DFT results

When an O atom (bonded to 2 In and 1 Zn; 3.77 Å from the defect) at an O vacancy (charge +2; the missing O was bonded to 3 In and 1 Ga; nearest metals Ga at 2.1 Å, In at 2.4 Å, In at 2.4 Å, In at 2.6 Å and In at 3.1 Å) in low-density non-crystalline InGaZnO4 (mass density 5.53 g/cm³) is calculated with HSE06 on r2SCAN geometries (remark: such values missed their lab check; a learned potential made the glass), the ¹⁷O quadrupole coupling constant (C_Q) is 4.71 MHz.